DFT results

compound & symmetry & functional & result & measured \\
\hline
ordered AgInSe$_{0.5}$S$_{1.5}$ & C2 & HSE06 hybrid DFT & theoretical E$_{gap}$ 1.34 eV & - \\
orthorhombic CaNbO$_{3}$ & - & r2SCAN meta-GGA & E$_{form}$ -3.06 eV/atom & - \\
antifluorite dirubidium telluride & - & r2SCAN meta-GGA & ρ$_{calc}$ 3.17 g/cm^3; energy relative to competing phases -168 meV atom⁻¹; atomisation energy per atom 2.46 eV/atom & Rb2Te (phase not stated): density 3.62 g/cm³ (pycnometric) \\
RbLiO & Pnma & r2SCAN meta-GGA & compression modulus 34 GPa & - \\
CaGeN2 & I-42d & AFQMC on cohesion (against r2SCAN) & AFQMC correction to E$_{coh}$ -0.02 eV/atom & - \\
Cu$_{3}$MoSe$_{4}$ & P-43m & r2SCAN+rVV10 & magnetic moment 0.12 μ_B/atom & - \\
O$_{6}$PbSrTi$_{2}$ & I4mm & r2SCAN meta-GGA & theoretical E$_{gap}$ 2.35 eV & Pb0.5Sr0.5TiO3 (alloy): optical gap 3.55 eV (film) \\
cadmium diarsenate & C2/c & GW (G0W0 from r2SCAN) & theoretical E$_{gap}$ 4.52 eV & - \\
Na$_{5}$O$_{6}$Re & C2/m & HSE06 hybrid DFT & theoretical minimum direct energy gap 3.74 eV & - \\
HfNi$_{2}$Sb & P6$_{3}$/mmc & a learned potential, quasi-harmonic to first order, on a structure that the potential relaxed and DFT didn't & direction-averaged linear CTE at room temperature (MLIP) 10.9 10⁻⁶/K; average coefficient of linear thermal expansion between 300 and 1000 K from a machine-learned interatomic potential 11.3 10⁻⁶/K; Grüneisen γ (300 K, ML potential) 2.06; α$_{V}$ K$_{T}$ (300 K, ML potential) 5.22 MPa/K; lattice thermal expansion coefficient (1/a)(da/dT) at room temperature with an ML potential 9.2 10⁻⁶/K; α$_{b}$ (300 K, MLIP) 9.2 10⁻⁶/K & - \\
GeNiO$_{6}$Te & P-31c & r2SCAN+U & magnetic moment 0.00 μ_B/atom & - \\
Ba$_{2}$InO$_{6}$Os & Fm-3m & the RPA on the spins' coupling (on r2SCAN+U's orbitals) & RPA energy difference ΔE = E(AFM) − E(FM) -24 meV per magnetic atom & - \\